Simulation summary

When CdI2-type SiS2 is calculated with HSE06+D3, the calculated smallest direct gap is 2.920 eV.